Crystal  Case  Method  Remark  Result
halite-structure MgO with 4 B and 2 vacancies on the Mg sublattice per 16 formula units  lowest-energy configuration in the search, zero-stress geometry, symmetry Cm  r2SCAN+rVV10  not checked against measurements; the rock-salt cell is partly reconstructed  effective coordination number of B 3; maximum displacement of boron atoms from their ideal sites 1.00 Å; maximum displacement of oxygen atoms from their ideal sites 0.57 Å
Sr-Hf co-doped wurtzite AlN with 25% Sr and 25% Hf on the cation sites  fully relaxed, one Al₂₄Sr₁₂Hf₁₂N₄₈ SQS, lowest unconstrained polarization switching pathway found for 48 f.u.  r2SCAN+rVV10  not checked against measurements; the path passes a structure below both polar states  transition-state energy for polarization switching, relative to the initial polar state 18.5 meV per formula unit
bare molybdenum (110) substrate  band of the scissor of CH2 bonded to C and Ru (mixed with the C-C stretch of CH2 bonded to C and Ru; 2 modes per cell) at the reacting site after the step Ru(dmbd)(CO)3 → Ru(dmbd)(CO)2* + CO* (dmbd = 2,3-dimethylbutadiene), in-plane cell area of 1.1 nm²  rev-vdW-DF2  not checked against measurements; the product may have lower forms  absolute IR intensity A per cell (E-field perpendicular to the surface) 0.0 km/mol
fluorinated α-Al2O3(0001), with 15.3 bridging F per nm², then modified (O replaced by 2 F: 2.9 per nm²)  recoil ejection of AlF from the surface, outward-normal kick to AlF (5× Al-F surface bonds, Al at −1.35 Å relative to the highest atom), 1.37 nm² cell area, 0 K, one trajectory, 6.767 eV recoil, fragment comprising the kicked atoms and ligands that remained bound to them, less any that dissociated  r2SCAN molecular dynamics  may be off, as the trajectory didn't conserve energy well  Δz_frag at t = 9.86 fs 0.51 Å; Δz_frag at t = 23.16 fs 1.08 Å; Δz_frag at t = 38.45 fs 1.52 Å; Δz_frag at t = 65.38 fs 2.05 Å; Δz_frag at t = 101.28 fs 2.52 Å; Δz_frag at t = 128.28 fs 3.00 Å
bare Ru(0001) slab  Ti atom (bonded to 4 F, and to Ru of the surface) of intact adsorbed TiF4, surface coverage 0.99 nm⁻²  r2SCAN on r2SCAN+rVV10 geometries  -  Q_Bader of Ti (ground state) 2.06 e; net Bader charge of the core-ionized titanium atom, core-hole charge included 1.73 e; increase in the adsorbate's Bader electron population with the core hole (an overestimate of the charge transfer) 1.16
gaseous Fe(CO)4  name: tetracarbonyliron  G0W0@ωB97X-D3(BJ)//ωB97X-D3(BJ)  not checked against measurements; a ground state's spin is unsure  electron binding energy of occupied level 7, numbered downward from the highest with degenerate levels taken together 14.7 eV; electron binding energy of occupied level 8, numbered downward from the highest with degenerate levels taken together 14.7 eV; electron binding energy of occupied level 9, numbered downward from the highest with degenerate levels taken together 14.9 eV; electron binding energy of occupied level 10, numbered downward from the highest with degenerate levels taken together 15.0 eV; electron binding energy of occupied level 11, numbered downward from the highest with degenerate levels taken together 15.9 eV; electron binding energy of occupied level 12, numbered downward from the highest with degenerate levels taken together 16.3 eV
bare Co(0001)  surface Co atom (bonded to H and 9 Co; level with the adsorbate-free surface's top heavy atom; one of 3 alike) beside the adsorbed product of the step SiHMe3 → SiMe3* + H*, coverage 1.19 per nm²  r2SCAN+rVV10  the product may have lower forms  bonded Co–H distance 1.73 Å; shortest Co–Co bond 2.41 Å; upper end of the Co–Co bond-length range 2.47 Å
As substituting for Ga near the interface of HfO₂ on GaAs(110)  d = 4.9 Å from interface 2 into GaAs, bottom (110) face of GaAs facing HfO₂, 4-fold As coordination  HSE06  one site in one model; a metastable level; this method missed its lab check  -1/-2 CTL relative to the GaAs VBM 0.92 eV; E_CBM(GaAs) − ε(-1/-2) 0.33 eV; (-1/-2) charge transition level above the VBM of amorphous HfO₂ 4.08 eV; trap level (-1/-2) below E_C of a-HfO₂ 1.47 eV